DFT results

tetragonal Ba2ZrHfO6 in P4/mmm by MACE-MPA-0 (machine-learned potential) => mean atomic volume 15.1 Å³ per atom
LaIrZn in P-6m2, +0.8% uniaxial strain along [1-100] by SOGGA => mean atomic volume 21.0 Å³ per atom
Cu3Ir4Si2 in P-3m1 by r²SCAN => mean atomic volume 12.7 Å³ per atom
BaCu2Al in R-3m, +0.75% uniaxial strain along [0001] by GGA-PBEsol => mean atomic volume 22.4 Å³ per atom
cubic Pt7Sn in Fm-3m by HSE12s => mean atomic volume 15.6 Å³ per atom
Ir2PtNi in I-4m2, +0.75% biaxial strain in the (001) plane by vdW-DF-cx => mean atomic volume 13.6 Å³ per atom
HgInCl in F-43m by HSE => mean atomic volume 33.9 Å³ per atom
triclinic In2AlGaTe2Se2 in P1 by PET-MAD-S 1.6 (machine-learned potential) => mean atomic volume 30.1 Å³ per atom
tetragonal Mg2ScSn in P4/mmm by LDA => mean atomic volume 20.4 Å³ per atom
Na2PtS2 in Immm by OFR2 => mean atomic volume 19.5 Å³ per atom
RbSrBi in P4/nmm by SG4 => mean atomic volume 46.9 Å³ per atom
CdSnSb2 in I-42d by GGA-PBEsol => mean atomic volume 34.2 Å³ per atom
hexagonal TaNiAs in P-62m by MACE-MPA-0 (machine-learned potential) => mean atomic volume 14.4 Å³ per atom
tetragonal ScAg5 in P4/mmm by r²SCAN => mean atomic volume 18.1 Å³ per atom
cubic Mo3Ir in Pm-3n by HSE12 => mean atomic volume 15.0 Å³ per atom
Sn5Ge4Pb3 in P3m1 by SCAN+rVV10 => mean atomic volume 31.6 Å³ per atom
tetragonal Sc3CoPt2 in P4/mmm by SevenNet-0 (machine-learned potential) => mean atomic volume 17.2 Å³ per atom
rhombohedral SrPdBr6 in R-3 by r²SCAN => mean atomic volume 30.8 Å³ per atom
BaGaAlSe4 in P4/nbm, +0.75% biaxial strain in the (001) plane by rVV10 => mean atomic volume 29.9 Å³ per atom
tetragonal Ti8Mo2NiPt in I4/mmm, +1.5% (100) biaxial strain by r²SCAN => mean atomic volume 15.9 Å³ per atom
Pd5CdSe in P4/mmm by r²SCAN => mean atomic volume 16.4 Å³ per atom
Li2AlH5 in P4/mmm by r²SCAN => mean atomic volume 10.0 Å³ per atom
cubic Ti3TaC in Pm-3m by SevenNet-l3i5 (machine-learned potential) => mean atomic volume 14.9 Å³ per atom
cubic MgPtCuIn in F-43m by SG4 => mean atomic volume 16.0 Å³ per atom